YMg4Cu in No. 51 / r2SCAN / V_zz(Y) 4.24 ×10²¹ V/m² / EFG asymmetry (Y) 0.45 / V_zz(Cu) 0.76 ×10²¹ V/m² / EFG asymmetry (Cu) 0.52 / Cu quadrupolar coupling constant C_Q (absolute value) 4.04 MHz / highest Cu NQR frequency 2.11 MHz
Y2In3Sn in No. 25 / r2SCAN / C44 3.4 GPa / C55 46.7 GPa / C66 44.4 GPa
Tb2CuGe4O12 in P-1 / r2SCAN / hole effective mass along a direction 16° from [1−11] 5.1 m0 / hole effective mass along a direction 20° from [11−1] 16 m0
KInCl2F2 in No. 123 / r2SCAN / d_NN(In–F) 2.08 Å / d_NN(In–Cl) 2.48 Å / d_NN(K–Cl) 3.36 Å